Simulation summary

r2SCAN predicts that the (101̄0) surface of Pt₃CuAg₂ [P3̄m1] (PtAg-terminated, with PtCu beneath) has an out-of-plane displacement of outer platinum atoms (positive away from the slab centre) of -0.18 angstrom and an out-of-plane displacement of outer silver atoms (positive away from the slab centre) of -0.04 angstrom.

r²SCAN+U predicts that the (11-20) surface of Sr3Ni2O6 [R-3c] (ending in 2 Sr over 2 O) has an out-of-plane displacement of outer strontium atoms (positive away from the slab centre) of -0.16 angstrom.

r2SCAN predicts that the (001) surface of Ba(PF₆)F [P1̄] (terminated by half a layer of F, with F and F beneath) has an out-of-plane displacement of outer fluorine atoms (positive away from the slab centre) of 0.03 angstrom.

r2SCAN gives the (001) surface of K2NiF4-type Sr₂VO₄ (O-terminated, with Sr beneath) an out-of-plane displacement of outer oxygen atoms (positive away from the slab centre) of -0.02 angstrom.

r²SCAN+rVV10 gives the (011) surface of BaAu2SnS4 [C2221] (ending in AuS2 over 2 S) an out-of-plane displacement of outer sulfur atoms (positive away from the slab centre) of 0.00 angstrom and an out-of-plane displacement of outer gold atoms (positive away from the slab centre) of -0.03 angstrom.

r2SCAN predicts that the (001) surface of Ga₂GeSe [I4̄2d] (terminated by half a layer of Ga, with GeSe beneath) has an out-of-plane displacement of outer gallium atoms (positive away from the slab centre) of -1.19 angstrom.

r2SCAN gives the (100) surface of MnFe₂Ge₂ [Pmma] (terminated by half a layer of MnFe, with FeGe₂ beneath) an out-of-plane displacement of outer manganese atoms (positive away from the slab centre) of -0.02 angstrom and an out-of-plane displacement of outer iron atoms (positive away from the slab centre) of -0.27 angstrom.

r²SCAN+rVV10 predicts that the (103) surface of BiOS [I4/mmm] (O-terminated, with S beneath) has an out-of-plane displacement of outer oxygen atoms (positive away from the slab centre) of -0.17 angstrom.

r2SCAN gives the (0001) surface of Co₂Al₅ [P6₃/mmc] (terminated by half a layer of Al, with 3 Al beneath) an out-of-plane displacement of outer aluminum atoms (positive away from the slab centre) of -0.07 angstrom.

r²SCAN+rVV10 gives the (112̄0) surface of Na₆MnTe₄ [P6₃mc] (terminated by Na (out of NaTe), with Te (out of NaTe) and Na beneath) an out-of-plane displacement of outer sodium atoms (positive away from the slab centre) of -0.14 angstrom.

r2SCAN gives the (101) surface of V₄SiSb₂ [I4/mcm] (V-terminated, with Sb beneath) an out-of-plane displacement of outer vanadium atoms (positive away from the slab centre) of -0.32 angstrom.

r2SCAN gives the (001) surface of β-Ta₃Ge (terminated by Ge (out of TaGe), with Ta (out of TaGe) and Ta beneath) an out-of-plane displacement of outer germanium atoms (positive away from the slab centre) of 0.00 angstrom.

r2SCAN predicts that the (101) surface of Ti₂V₂Ru [I4/mmm] (terminated by half a layer of Ru, with V beneath) has an out-of-plane displacement of outer ruthenium atoms (positive away from the slab centre) of -0.29 angstrom.

r2SCAN gives the (301̄) surface of Ca₄InGe₄ [C2/c] (Ca-terminated, with Ge beneath) an out-of-plane displacement of outer calcium atoms (positive away from the slab centre) of -0.11 angstrom.

r2SCAN predicts that the (111̄) surface of BeP₂ [C2/c] (Be₃P₃-terminated, with BeP₅ beneath) has an out-of-plane displacement of outer beryllium atoms (positive away from the slab centre) of -0.44 angstrom and an out-of-plane displacement of outer phosphorus atoms (positive away from the slab centre) of 0.17 angstrom.

r²SCAN+U predicts that the (011̄2) surface of MgMn(CO₃)₂ [R3̄] (terminated by half a layer of C₂O₂, with 2 O beneath) has an out-of-plane displacement of outer oxygen atoms (positive away from the slab centre) of -0.22 angstrom and an out-of-plane displacement of outer carbon atoms (positive away from the slab centre) of -0.60 angstrom.

r2SCAN predicts that the (101) surface of YNi2P2 [I4/mmm] (ending in P over Ni) has an out-of-plane displacement of outer phosphorus atoms (positive away from the slab centre) of -0.04 angstrom.

r²SCAN+rVV10 gives the (001) surface of Ba5P5I3 [C2/m] (ending in I over Ba, P and P) an out-of-plane displacement of outer iodine atoms (positive away from the slab centre) of 0.14 angstrom.

r²SCAN+rVV10 gives the (111̄) surface of C₂₂H₂₄CuN₄O₄ [P1̄] (terminated by O (out of CONH), with half a layer of C₂O₂H₄, 2 C, CH₃, CNH (out of CONH) and CH beneath) an out-of-plane displacement of outer oxygen atoms (positive away from the slab centre) of -0.30 angstrom.

r2SCAN gives the (110) surface of Ir₃Ge₇ [Im3̄m] (terminated by half a layer of Ge, with IrGe beneath) an out-of-plane displacement of outer germanium atoms (positive away from the slab centre) of -0.14 angstrom.

r2SCAN predicts that the (112) surface of scheelite-type LiScF₄ (F-terminated, with F and F beneath) has an out-of-plane displacement of outer fluorine atoms (positive away from the slab centre) of -1.15 angstrom.

r2SCAN gives the (110) surface of MnCo₃Ga₂ [Cmmm] (terminated by half a layer of Mn, with Co beneath) an out-of-plane displacement of outer manganese atoms (positive away from the slab centre) of 0.04 angstrom.

r2SCAN predicts that the (105) surface of Ba₂Ag₂NiO₂Se₂ [I4/mmm] (terminated by half a layer of O, with Ag beneath) has an out-of-plane displacement of outer oxygen atoms (positive away from the slab centre) of -0.48 angstrom.

r2SCAN gives the (111) surface of Sc₆Al₂N [Fm3̄m] (Sc₃Al-terminated, with N beneath) an out-of-plane displacement of outer scandium atoms (positive away from the slab centre) of 0.02 angstrom and an out-of-plane displacement of outer aluminum atoms (positive away from the slab centre) of -0.09 angstrom.

r2SCAN gives the (20-1) surface of SrTi(PO4)2 [C2/c] (ending in half a plane of SrO2 over 2 O) an out-of-plane displacement of outer strontium atoms (positive away from the slab centre) of -0.68 angstrom.

r2SCAN gives the (001) surface of TiRhSi [Pnma] (Ti-terminated, with Si beneath) an out-of-plane displacement of outer titanium atoms (positive away from the slab centre) of -0.25 angstrom.

r2SCAN gives the (100) surface of CaCo2Ga3 [Cmcm] (ending in half a plane of CaGa over Ga) an out-of-plane displacement of outer calcium atoms (positive away from the slab centre) of -0.32 angstrom and an out-of-plane displacement of outer gallium atoms (positive away from the slab centre) of -0.07 angstrom.

r²SCAN+rVV10 gives the (001) surface of BaS₃ [P2₁2₁2] (S-terminated, with S and BaS beneath) an out-of-plane displacement of outer sulfur atoms (positive away from the slab centre) of -0.01 angstrom.

r²SCAN+rVV10 gives the (001) surface of V₂P₄S₁₃ [P1̄] (S-terminated, with S beneath) an out-of-plane displacement of outer sulfur atoms (positive away from the slab centre) of -0.57 angstrom.

r²SCAN+rVV10 gives the (001) surface of β-GeS₂ [P2₁/c] (terminated by 3 S, with 2 S beneath) an out-of-plane displacement of outer sulfur atoms (positive away from the slab centre) of 0.02 angstrom.

r2SCAN gives the (101̄4) surface of ScTiN₂ [R3̄m] (ScTiN₂-terminated, with ScTiN₂ beneath) an out-of-plane displacement of outer nitrogen atoms (positive away from the slab centre) of 0.00 angstrom, an out-of-plane displacement of outer titanium atoms (positive away from the slab centre) of -0.17 angstrom and an out-of-plane displacement of outer scandium atoms (positive away from the slab centre) of -0.01 angstrom.

r2SCAN predicts that the (100) surface of Sr₂LaCu₂GaO₇ [Ima2] (terminated by half a layer of La, with 2 O beneath) (remark: The ionisation energy lies outside the usual range, so it may be wrong) has an out-of-plane displacement of outer lanthanum atoms (positive away from the slab centre) of -0.39 angstrom.